crystal & space group & theory & result & experiment \\
\hline
As$_3$CsPt & #63 & r2SCAN+rVV10 & V/N 35 A^3/atom & - \\
NiPd & #227 & r2SCAN & magnetic moment per atom 0.6 μB/atom & - \\
anti-Ruddlesden-Popper Ca$_4$OSb$_2$ & - & diffusion Monte Carlo on cohesion (with LDA's fixed nodes, against r2SCAN+rVV10) & ΔE$_{coh}$ (DMC − DFT) -0.35 eV per atom & - \\
OsPS & #14 & r2SCAN & rigidity modulus 134 GPa; elastic modulus (E) 326 GPa & - \\
CuCl & Fm-3m & r2SCAN+rVV10 & rigidity modulus 12 GPa; elastic modulus (E) 33 GPa & CuCl (F-43m): Young's modulus = 24.8 GPa; CuCl (zincblende, F-43m): shear modulus = 8.78 GPa (Hill average from single-crystal stiffnesses, ultrasonic pulse) \\
Li4IrOsO7 & P1 & r2SCAN & largest atomic magnetic moment 1.04 Bohr magnetons; net magnetization 0.09 T & - \\
NiO$_3$V & #2 & r2SCAN+rVV10 & V/N 10 A^3/atom & - \\
HfMo2Te2O12 & P-421c & HSE06 & calculated band gap 4.1 eV & - \\
CoHMnO$_4$ & #4 & r2SCAN+U & magnetic moment per atom 0.0 μB/atom & - \\
BiCsZn & #194 & r2SCAN+rVV10 & incompressibility 24 GPa & - \\
LuNO$_2$Th & #156 & HSE06 & V/N 14 A^3/atom & - \\
Cl$_2$Cs$_3$F$_4$V & #123 & r2SCAN+U & E$_{form}$ -2.8 eV per atom & - \\
Br$_2$Mg$_2$S & #166 & HSE06 & calculated smallest direct gap 5.26 eV & - \\
ordered Mg$_{0.5}$Zn$_{0.5}$Te & #122 & an optimally tuned hybrid (PBE-based, with a spin-orbit correction) & calculated E$_g$^dir − E$_g$ (optimally tuned hybrid) 0.00 eV & - \\
GaO$_6$SbSr$_2$ & #14 & PBE & E$_{form}$ -2.2 eV per atom & - \\
FeLa$_2$NiO$_6$ & #14 & r2SCAN & theoretical density 6.92 g/cc; energy relative to competing phases 5 meV atom⁻¹; cohesion energy 6.06 eV per atom & - \\